Calculated properties

tetragonal NbW₂Mo₅ (No. 139), neutral antisite molybdenum on the tungsten sublattice, 32-atom supercell, elemental reference states | DFT-PBEsol | formation energy 0.04 eV
PbTiO3 (P21/m), neutral Pb vacancy, 30-atom cell, from the pure elements | DFT-HSE06 | formation energy 4.21 eV
orthorhombic TaNbW₂Co₁₂ (No. 25), neutral tungsten vacancy (site 2 of 2), 32-atom supercell, elemental reference states | r2SCAN+rVV10 | formation energy 3.25 eV
tetragonal YScCu (No. 107), neutral scandium vacancy, 27-atom supercell, elemental reference states | DFT-r2SCAN | formation energy 1.41 eV